Computed values

| Formula | Symmetry | Theory | Remark | Result | measured |
|---|---|---|---|---|---|
| KCuMnF6 | I4/mmm | r2SCAN+U | the magnetic order is undecided | maximum local magnetic moment 3.32 μ_B; saturation magnetisation μ_0M_s 0.37 T; absolute value of the spin polarization at EF 64 %; ferromagnetic stabilization energy relative to the lowest competing magnetic order -30 meV per magnetic atom | - |
| BaNi4O8 | P-3m1 | r2SCAN+U | - | maximum local magnetic moment 1.63 μ_B; saturation magnetisation μ_0M_s 0.00 T; ferromagnetic stabilization energy relative to the lowest competing magnetic order -4.2 meV per magnetic atom | - |
| Mn4Co5Sn | R-3m | PBE | - | maximum local magnetic moment 2.92 μ_B; saturation magnetisation μ_0M_s 1.61 T; absolute value of the spin polarization at EF 100 %; ferromagnetic stabilization energy relative to the lowest competing magnetic order 41 meV per magnetic atom | - |
| FeMoF6 | P2/c | r2SCAN+U | - | maximum local magnetic moment 4.07 μ_B; saturation magnetisation μ_0M_s 0.00 T; ferromagnetic stabilization energy relative to the lowest competing magnetic order -81 meV per magnetic atom | - |
| MnSc2O4 | Fd-3m | r2SCAN+U | - | maximum local magnetic moment 4.13 μ_B; saturation magnetisation μ_0M_s 0.00 T; ferromagnetic stabilization energy relative to the lowest competing magnetic order -6 meV per magnetic atom | - |
| ZnIrF6 | R-3 | r²SCAN | - | maximum local magnetic moment 0.52 μ_B; saturation magnetisation μ_0M_s 0.12 T; ferromagnetic stabilization energy relative to the lowest competing magnetic order 0.0 meV per magnetic atom | - |
| CoReF6 | R-3 | r2SCAN+U | - | maximum local magnetic moment 2.63 μ_B; saturation magnetisation μ_0M_s 0.00 T; ferromagnetic stabilization energy relative to the lowest competing magnetic order -42 meV per magnetic atom | - |
| MoSiI2Br5 | P21 | r2SCAN+U+rVV10 | - | maximum local magnetic moment 2.28 μ_B; saturation magnetisation μ_0M_s 0.00 T; ferromagnetic stabilization energy relative to the lowest competing magnetic order -116 meV per magnetic atom | - |
| KMnCl3 | Pnma | r2SCAN+rVV10 | - | maximum local magnetic moment 4.37 μ_B; saturation magnetisation μ_0M_s 0.00 T; ferromagnetic stabilization energy relative to the lowest competing magnetic order -2 meV per magnetic atom | ordered moment 3.78 μB (β, for Mn, spiral magnetic structure) |
| CoF3 | C2 | r²SCAN | - | maximum local magnetic moment 3.03 μ_B; saturation magnetisation μ_0M_s 0.17 T; ferromagnetic stabilization energy relative to the lowest competing magnetic order -141 meV per magnetic atom | CoF3 (R-3c): ordered moment 4.4 μB (for Co, 4.2 K) |
| TiV2Cd5B4 | P-6m2 | r²SCAN | - | maximum local magnetic moment 0.57 μ_B; saturation magnetisation μ_0M_s 0.09 T; absolute value of the spin polarization at EF 15 %; ferromagnetic stabilization energy relative to the lowest competing magnetic order 3 meV per magnetic atom | - |
| LiAlVF6 | P-31c | r2SCAN+U | - | maximum local magnetic moment 2.29 μ_B; saturation magnetisation μ_0M_s 0.00 T; ferromagnetic stabilization energy relative to the lowest competing magnetic order -0.7 meV per magnetic atom | - |
| NaTcF5 | C2/c | r²SCAN | - | maximum local magnetic moment 1.66 μ_B; saturation magnetisation μ_0M_s 0.00 T; ferromagnetic stabilization energy relative to the lowest competing magnetic order -16 meV per magnetic atom | - |
| GdBiThO2 | Cmcm | r²SCAN | - | maximum local magnetic moment 6.87 μ_B; saturation magnetisation μ_0M_s 0.00 T; ferromagnetic stabilization energy relative to the lowest competing magnetic order -2 meV per magnetic atom | - |
| Al3CrO6 | R32 | r2SCAN+U | - | maximum local magnetic moment 2.40 μ_B; saturation magnetisation μ_0M_s 0.00 T; ferromagnetic stabilization energy relative to the lowest competing magnetic order -29 meV per magnetic atom | - |
| Zr4Ti3Cu6 | R-3m | r²SCAN | - | maximum local magnetic moment 0.65 μ_B; saturation magnetisation μ_0M_s 0.00 T; absolute value of the spin polarization at EF 0.0 %; ferromagnetic stabilization energy relative to the lowest competing magnetic order -35.9 meV per magnetic atom | - |
| RbO3 | Amm2 | r²SCAN | - | maximum local magnetic moment 0.30 μ_B; saturation magnetisation μ_0M_s 0.00 T; ferromagnetic stabilization energy relative to the lowest competing magnetic order -1 meV per magnetic atom | - |
| CeNi4Al | Cmmm | r²SCAN | - | maximum local magnetic moment 0.34 μ_B; saturation magnetisation μ_0M_s 0.05 T; absolute value of the spin polarization at EF 39 %; ferromagnetic stabilization energy relative to the lowest competing magnetic order 1 meV per magnetic atom | - |
| LiMnSb | P4/nmm | r2SCAN+rVV10 | - | maximum local magnetic moment 4.21 μ_B; saturation magnetisation μ_0M_s 0.00 T; ferromagnetic stabilization energy relative to the lowest competing magnetic order -305.4 meV per magnetic atom | - |
| Ag5Zn2Fe3O10 | C2/m | r²SCAN | - | maximum local magnetic moment 3.82 μ_B; saturation magnetisation μ_0M_s 0.62 T | - |
| Ca3MgCo2Ni6 | R3m | r²SCAN | - | maximum local magnetic moment 1.79 μ_B; saturation magnetisation μ_0M_s 0.31 T; absolute value of the spin polarization at EF 48 %; ferromagnetic stabilization energy relative to the lowest competing magnetic order 67.1 meV per magnetic atom | - |
| Cu2BeO3 | P-4m2 | r²SCAN | - | maximum local magnetic moment 0.60 μ_B; saturation magnetisation μ_0M_s 0.00 T; ferromagnetic stabilization energy relative to the lowest competing magnetic order -30 meV per magnetic atom | - |
| Rb7V2Cl11 | C2/m | r2SCAN+rVV10 | - | maximum local magnetic moment 2.30 μ_B; saturation magnetisation μ_0M_s 0.00 T; ferromagnetic stabilization energy relative to the lowest competing magnetic order -251 meV per magnetic atom | - |
| NaEuCl3 | R3c | r2SCAN+rVV10 | - | maximum local magnetic moment 6.87 μ_B; saturation magnetisation μ_0M_s 0.59 T; ferromagnetic stabilization energy relative to the lowest competing magnetic order 1 meV per magnetic atom | - |
| Ni2CoGaSe4 | P1 | r²SCAN | - | maximum local magnetic moment 2.18 μ_B; saturation magnetisation μ_0M_s 0.00 T; absolute value of the spin polarization at EF 100 % | - |
| CaGd2TlN | Imma | r²SCAN | - | maximum local magnetic moment 6.96 μ_B; saturation magnetisation μ_0M_s 0.00 T; absolute value of the spin polarization at EF 0.0 %; ferromagnetic stabilization energy relative to the lowest competing magnetic order -8 meV per magnetic atom | - |
| TlCrS2 | R-3m | PBE | - | maximum local magnetic moment 2.75 μ_B; saturation magnetisation μ_0M_s 0.42 T; absolute value of the spin polarization at EF 93 %; ferromagnetic stabilization energy relative to the lowest competing magnetic order 4 meV per magnetic atom | TlCrS2 (phase not stated): saturation moment per atom 0.497 μB (powder, 3 K) |
| MnPdF4 | P-421m | r2SCAN+U | - | maximum local magnetic moment 4.23 μ_B; saturation magnetisation μ_0M_s 0.00 T; ferromagnetic stabilization energy relative to the lowest competing magnetic order -7 meV per magnetic atom | - |
| Na3Fe5O9 | C2/c | r2SCAN+U | - | maximum local magnetic moment 3.98 μ_B; saturation magnetisation μ_0M_s 0.00 T; ferromagnetic stabilization energy relative to the lowest competing magnetic order -247 meV per magnetic atom | - |
| TiFeCoSn | R-3m | r²SCAN | - | maximum local magnetic moment 1.82 μ_B; saturation magnetisation μ_0M_s 0.00 T; absolute value of the spin polarization at EF 0.0 %; ferromagnetic stabilization energy relative to the lowest competing magnetic order -57 meV per magnetic atom | - |
| SrCoTc2O6 | R3 | r2SCAN+U | - | maximum local magnetic moment 2.61 μ_B; saturation magnetisation μ_0M_s 0.30 T; ferromagnetic stabilization energy relative to the lowest competing magnetic order -185 meV per magnetic atom | - |
| Cs2MnSnTe4 | Fddd | r2SCAN+rVV10 | - | maximum local magnetic moment 4.37 μ_B; saturation magnetisation μ_0M_s 0.00 T; ferromagnetic stabilization energy relative to the lowest competing magnetic order -6 meV per magnetic atom | - |